Computed values

## orthorhombic CsSrCl3 in Pnma, wavelength: 589
HSE06 with independent particles, at long wavelengths results
independent-particle refractive index n(λ → ∞) from the HSE06 band structure: 1.60
Δn(ω→0) (IPA on HSE06 bands): 0.002

## monoclinic USb2O6 in C2/m, wavelength: 589
HSE06 with independent particles, at long wavelengths results
independent-particle refractive index n(λ → ∞) from the HSE06 band structure: 2.15
Δn(ω→0) (IPA on HSE06 bands): 0.118

## orthorhombic BiInTe in Pnma, wavelength: 589
HSE06 with independent particles, at long wavelengths results
independent-particle refractive index n(λ → ∞) from the HSE06 band structure: 3.71
Δn(ω→0) (IPA on HSE06 bands): 0.359

## Al2Te3 in R-3c, wavelength: 1000
HSE06 with independent particles, at long wavelengths results
independent-particle refractive index n(λ → ∞) from the HSE06 band structure: 3.43
Δn(ω→0) (IPA on HSE06 bands): 0.061